Simulation summary

Task: estimate the r2SCAN-D4//rev-vdW-DF2 result for solid In(C9H15O2)3 (C9H15O2 has SMILES CCCCC(C(C)=O)=C(C)[O-]) (molecular crystal, space group P-1, 2 formula units per primitive cell, hypothetical packing copied from the Co analogue) (remark: the same calculation in rev-vdW-DF2 missed its lab check on differences between like compounds).
Answer: static sublimation energy without vibrational contributions 174.1 kJ/mol, molar enthalpy of sublimation at T = 298 K, taken as the electronic sublimation energy minus 2RT 169.2 kJ/mol and D4 London dispersion contribution to the sublimation energy (no vibrations) 109.1 kJ/mol

Q: What does PBE0-D4//rev-vdW-DF2 give for solid Co(C15H23Si2)(cod) (C15H23Si2 has SMILES C[Si](C)(C)c1cc([Si](C)(C)C)[c-]2ccccc12) (molecular crystal, sp. gr. P21/c, Z(primitive) = 4) (remark: the same calculation in rev-vdW-DF2 missed its lab check on differences between like compounds)?
A: The static sublimation energy without vibrational contributions is 118.9 kJ/mol, the molar enthalpy of sublimation at T = 298 K, taken as the electronic sublimation energy minus 2RT is 113.9 kJ/mol and the D4 London dispersion contribution to the sublimation energy (no vibrations) is 144.3 kJ/mol.

Q: What does r2SCAN+rVV10//rev-vdW-DF2 give for solid Y(C12H19N2)3 (C12H19N2 has SMILES CC(C)N=C(C#CC1CC1)[N-]C(C)C) (ordered model of a disordered molecular solid, space group P-1, 2 formula units in the primitive cell, assumed isostructural with the holmium analog) (remark: the same calculation in rev-vdW-DF2 missed its lab check on differences between like compounds)?
A: The static sublimation energy without vibrational contributions is 208.3 kJ/mol and the molar enthalpy of sublimation at T = 298 K, taken as the electronic sublimation energy minus 2RT is 203.3 kJ/mol.

Task: estimate the rev-vdW-DF2 result for solid Os(cod)(C7H5F3) (C7H5F3 has SMILES FC(F)(F)c1ccccc1) (molecular crystal, space group P212121, 4 formula units per primitive cell, hypothetical packing copied from the Ru analogue) (remark: this method missed its lab check on differences between like compounds; this functional's sublimation energies depend on the pseudopotentials).
Answer: static sublimation energy without vibrational contributions 111.2 kJ/mol, molar enthalpy of sublimation at T = 298 K, taken as the electronic sublimation energy minus 2RT 106.3 kJ/mol, cohesive energy of the crystal relative to unrelaxed molecules 114.3 kJ/mol and energy of the gas-phase optimised molecule relative to the isolated molecule in its crystal conformation -3.1 kJ/mol